DFT results

aqueous [Bi(C3H4N2)(H2O)7]³⁺, dodecahedral, singlet, ligand bound by 1 ring N, protonated at ring N; ligand, in any protonation state: imidazole by ωB97M-V/SMD//B3LYP-D4 with no outer waters -> Wiberg bond order from Bi to the ligand's ring N 0.44, lowest Wiberg bond order from Bi to water 0.15, highest Wiberg bond order from Bi to water 0.25